Simulation summary

Hg3ZnS4 (I-42m), temperature: 300 by Boltzmann equation in r²SCAN -> Tr(κ_L)/3 at room temperature from DFT (r2SCAN) and the Boltzmann transport equation 0.59 W/m·K, lowest directional κ_L at room temperature (r2SCAN, phonon BTE) 0.55 W/m·K, anisotropy factor κ_lat(max)/κ_lat(min) at room temperature from the BTE with the r2SCAN meta-GGA 1.13, mean phonon Γ/ω at room temperature (r2SCAN BTE) 6.34 %, fraction of the phonon thermal conductivity carried by interband tunneling at room temperature (r2SCAN BTE) 24.56 %
KTlIn₂Te₄ (I422, no. 97), temperature: 600, bands: hse06, carriers: electrons, doping: 19 by AMSET without the carriers' screening of phonons (r²SCAN's bands fitted to HSE06's, with spin-orbit coupling) -> AMSET-calculated electron mobility μ_e at 600 K 23 cm² V⁻¹ s⁻¹, μ_e (AMSET, 600 K, second-best axis) 15 cm² V⁻¹ s⁻¹, polar optical phonon (POP) fraction of intrinsic electron scattering at 600 K 97 %, Fröhlich scattering rate for electrons in the pristine material at 600 K 225.4 per ps, AMSET carrier mobility at an n-type doping level of 10¹⁹ cm⁻³ and T = 600 K 22 cm² V⁻¹ s⁻¹, σ (AMSET, n_e = 10¹⁹ cm⁻³, T = 600 K) 35 S/cm